First-principles data

* Sn2SiGeN4 in Cm: PBEsol static dielectric constant 28.3
* FePt3Ni4 in Immm: HSE06 calculated energy band gap 0.00 eV
* hexagonal C2GaZnZr4 in No. 187, (11-20) surface plane, 6.6 Å film: EV93 work function φ 2.58 eV
* trigonal GaGeSb in No. 164: r2SCAN density of states N(E) averaged over approximately EF ± 0.4 eV 0.069 states/eV per atom
* trigonal Fe5Si in No. 164, (10-10) surface plane, 13.6 Å film: PBEsol specific surface energy 3.03 J/m²
* tetragonal AgAuCl6Fr2 in No. 139, (100) surface plane, 10.9 Å film: PBEsol calculated lowest direct band-gap energy E_dir 1.020 eV
* orthorhombic CdMgTe3Zn in No. 44, (100) surface plane, 8.9 Å film: HSE06 conduction band minimum below the vacuum level 3.35 eV
* BiSbSTe2 in Cm, sheet, 2 layers: rSCAN calculated energy band gap 0.54 eV